Computed values

- In7P3As4 (space group R3, No. 146), silicon atom occupying a phosphorus lattice site (Si_P), 1 of 6 replaced: optPBE-vdW computed gap between the highest occupied and lowest unoccupied levels 0.000 eV
- perovskite Ti3AlC, vanadium atom occupying a titanium lattice site, 1 of 24 replaced: HSE06 energy of substitution 0.78 eV
- Fe4NiGa2 (space group R-3m), neutral C interstitial, 28-atom cell, from the pure elements: HSE06 (remark: doubtful: it includes the strain energy of another functional's geometry) formation energy 2.14 eV
- Nb2Pd9Sb (space group P4/mmm), neutral Pd-on-Nb antisite, 24-atom cell: r2SCAN+SOC DOS near EF (about ±0.4 eV) 0.493 states/eV per atom
- AgCu4 (space group I4/mmm), (110) surface, 3.8 Å film: r2SCAN specific surface energy 1.47 J m-2
- (010)-oriented NbV2C surface (space group Cmcm, No. 63), 4.4-Å-thick slab: r2SCAN DOS near EF (about ±0.2 eV) 1.204 states/eV per atom
- (101)-oriented Fe5Ir surface (space group P4/mmm, No. 123), 8.0-Å-thick slab: r2SCAN+rVV10 magnetic moment 2.61 μB per atom
- Ga6N5P (space group R3, No. 146): PBEsol median of the optical transition energies 6.150 eV
- Ti4CoSn (space group P4/mcc), (101) surface, 4.0 Å film: r2SCAN+rVV10 specific surface energy 1.80 J m-2
- BeHgS2 (space group R3m, No. 160), aluminum atom occupying a mercury lattice site (Al_Hg), 1 of 13 replaced: r2SCAN lattice parameter a 3.733 Å, lattice constant c 19.35 Å, mean dopant–neighbour distance over the 4 closest atoms 2.263 Å, lattice volume change on a per-atom basis -0.900 %
- Cd6S5Se (space group P1, No. 1): r2SCAN+D4 computed largest spacing between adjacent energy levels near the Fermi level 1.431 eV, computed gap between the highest occupied and lowest unoccupied levels 1.431 eV
- (11-20)-oriented Ta4C2N surface (space group R-3m, No. 166), 4.7-Å-thick slab: LDA DOS near EF (about ±0.2 eV) 0.585 states/eV per atom
- LaBr2, sulfur atom occupying a bromine lattice site (S_Br) in a sheet, 1 of 24 replaced: SevenNet-0 (machine-learned potential) energy of substitution -0.60 eV
- BaAu3Si (space group C2/m), La substituting for Ba, 1 in 6: PBEsol DOS near EF (about ±0.4 eV) 0.439 states/eV per atom
- PdTe2 (space group P-3m1), N substituting for Te, 1 in 18: PBEsol energy of substitution 4.04 eV
- La2BiTe (space group R-3m, No. 166), bromine atom occupying a tellurium lattice site (Br_Te), 1 of 7 replaced: r2SCAN DOS near EF (about ±0.4 eV) 0.508 states/eV per atom
- NbV3Rh4In2 (space group Amm2, No. 38): HISS mixing enthalpy with respect to I4/mmm V2Rh2In and I4/mmm Nb2Rh2In 19.16 meV/atom
- HfSnSi2O8 (space group Cmmm, No. 65), neutral vacancy on the oxygen sublattice (V_O) (next to 2 Si), 24-atom host supercell: HSE06 largest host-atom relaxation distance 0.102 Å
- lacunar spinel Mo4GaS8 (space group F-43m, No. 216), selenium atom occupying a sulfur lattice site (Se_S) (3-fold site), 3.12% Se substitution: PBEsol spin polarisation near the Fermi level -3.05 %, net μ_spin per cell 1.246 μ_B, maximum local spin moment 0.061 μ_B
- Ga5AlN3As3 (space group P31m, No. 157): BEEF-vdW DOS near EF (about ±0.4 eV) 0.160 states/eV per atom
- Cd2AlGaAs2S2 (space group Pm): HSE06 mixing enthalpy with respect to R3m CdGaAsS and R3m CdAlAsS 0.695 meV/atom
- YScPt (space group P-62m): r2SCAN+SOC DOS near EF (about ±0.2 eV) 0.937 states/eV per atom
- Ni3Cu (space group I4/mmm, No. 139), neutral vacancy on the nickel sublattice (V_Ni) (site 2 of 3), 32-atom host supercell: PBEsol DOS near EF (about ±0.4 eV) 1.471 states/eV per atom, spin polarisation near the Fermi level -48.37 %, net μ_spin per cell 11.66 μ_B, maximum local spin moment 0.620 μ_B
- 6H-BaRuO3, phosphorus atom occupying an oxygen lattice site (P_O) (site 2 of 2), 1 of 18 replaced: r2SCAN+D3(BJ)-ATM DOS near EF (about ±0.4 eV) 0.591 states/eV per atom